{"compound": "Pb4C3Ge", "space_group": "P-4m2", "method": "LDA", "remark": "doubtful", "D(E) averaged from about 0.2 eV below to about 0.2 eV above E_F [states/eV per atom]": 0.196}
{"compound": "Hf3MoN2", "space_group": "Amm2", "system": "uniaxially strained by +1.2% along [001]", "method": "PBEsol", "D(E) averaged from about 0.2 eV below to about 0.2 eV above E_F [states/eV per atom]": 0.509, "strain energy E_s [meV/atom]": 2.373, "axial stress under uniaxial loading (tensile positive) [GPa]": 4.351}
{"compound": "cubic SrRuO3", "method": "LDA", "remark": "doubtful", "D(E) averaged from about 0.2 eV below to about 0.2 eV above E_F [states/eV per atom]": 0.733, "highest spin moment of any atom [Bohr magnetons]": 0.785, "observed": "SrRuO3 (perovskite, Pnma): ordered moment = 1.4 μB (for Ru, neutron diffraction)"}
{"compound": "Pt2Al3", "space_group": "P-3m1", "method": "PW91", "D(E) averaged from about 0.2 eV below to about 0.2 eV above E_F [states/eV per atom]": 0.174}